DFT results

crystal, symmetry, system, method, remark, result, measured
CaYAuTe3, Cmcm, -, PBEsol, -, harmonic average of the effective mass of holes over crystal directions 0.237 m_0; G_Hill 14.99 GPa; Young's modulus (Voigt–Reuss–Hill average) 40.47 GPa; highest zone-center phonon frequency of the computed cell 177.5 1/cm; Poisson's ratio (Voigt–Reuss–Hill average) 0.350; polycrystalline longitudinal sound velocity 3.038 km/s, -
Al4CN2O, I-42m, -, MACE-MPA-0 (machine-learned potential), -, E_form -1.38 eV per atom, -
Sn2GePb2, R-3m, -, HSE06, -, calculated band gap Eg 0.00 eV, -
Pb5SSe3Te, I4mm, -2.25% uniaxial deformation along [001], LDA, -, atomic volume 27.7 A^3/atom, -
LaSrPdAg, Amm2, -, r2SCAN, -, density 6.474 g/cm3; average nearest-neighbor distance ⟨dNN⟩ 3.004 Å; a 4.950 Å; b lattice parameter 4.094 Å; cell length c 11.16 Å; average distance from the La site to its 7 nearest neighbors 3.208 Å, -
TiTaCr4, F-43m, -2% biaxial strain in the (110) plane, HSE06, -, atomic volume 12.9 A^3/atom, -
SrCa2P2, P-3m1, -, GLLB-SC, -, harmonic average of the effective mass of holes over crystal directions 0.824 m_0, -
Cu2SnTe3, Imm2, +3% biaxial strain parallel to (010), PBEsol, -, mean density of states in a window of roughly ±0.2 eV centred on EF 0.184 states/eV per atom; E_strain 14.59 meV/atom; average of the two in-plane principal stresses (tension taken as positive) 2.666 GPa, -
CaAl2O4, P21/m, -, HSE06, -, E_form -3.16 eV per atom, "CaAl2O4 (monoclinic, P21/c): formation enthalpy = -2323 kJ/mol"
CuLi, Pm-3m, at the lattice parameters of PdLi, SevenNet-0 (machine-learned potential), without LO-TO splitting, top zone-centre optical mode 243 1/cm, -
ZrAgZn2, P4/mmm, -, LAK, -, calculated band gap Eg 0.00 eV, -
Sr2Sb2O2S3, C2/m, +1.2% biaxial strain parallel to (001), BEEF-vdW, -, E_strain 1.861 meV/atom; average of the two in-plane principal stresses (tension taken as positive) 1.148 GPa, -
ordered Ga0.5Al0.5P, R3m, -0.75% biaxial strain parallel to (0001), r2SCAN, -, lowest zone-center optical phonon frequency (negative if imaginary) 100.3 1/cm, -
CaTiGa, P4/nmm, -, HSE06, without LO-TO splitting, top zone-centre optical mode 257 1/cm, -
MgCu3S2Te2, R3m, -, r2SCAN, -, mean density of states in a window of roughly ±0.2 eV centred on EF 0.552 states/eV per atom, -
C2Cl4S2, P21/c, -, r2SCAN+D3(BJ), -, a 6.326 Å; b lattice parameter 5.979 Å; cell length c 9.378 Å; density 2.179 g/cm3; average nearest-neighbor distance ⟨dNN⟩ 1.791 Å; conventional unit cell angle β 98.86 deg, -